DFT results

compound & space group & system & method & electron-phonon coupling constant λ & electrons' mean free path at 300 K [nm] & lab value \\
\hline
Ga2 Ir1 & Immm, #71 & fixed IrAl$_2$ cell & GGA-PBEsol & 0.555 & 7.644 & - \\
delafossite PdCoO$_2$ & - & +1.2% [11-20]/[1-100] shear strain & r²SCAN & 0.061 & 49.26 & - \\
Nb1 Rh1 & P2$_1$/m, #11 & - & GGA-PBEsol & 0.589 & 4.789 & - \\
fcc metallic silver & - & (110) plane strained biaxially by +1.5%, remaining dimensions unchanged & r²SCAN & 0.162 & 43.23 & unstrained Ag (Fm-3m): electron–phonon coupling constant 0.1 (empirical, from tunnelling, Tc and specific heat) \\